a tetragonal AlInP2(001) [zincblende (100)]/tetragonal MgGeP2(001) heterostructure, lattice match 2 was studied in r2SCAN+rVV10 (remark: not checked against measurements), where its ΔE_v (AlInP2 relative to MgGeP2) equals 0.00 eV and its ΔE_c (AlInP2 relative to MgGeP2) equals 0.12 eV.